DFT results

formula & space group & system & method & highest single-atom vibrational wavenumber with all other atoms frozen [cm^-1] & middle principal Einstein frequency of the atom with the rest of the lattice held fixed [cm^-1] & lowest vibrational wavenumber from the single-atom partial Hessian (all other atoms frozen) [cm^-1] \\
\hline
o-HfO2 & Pca2_1 & (C_O + Mg_Hf) complex, charge +1, at a 3-fold site of O, C1 symmetry, atom: the defect's C, with 2 O, 1 Mg and 1 Hf as neighbours & r2SCAN meta-GGA & 930 & 723 & 471 \\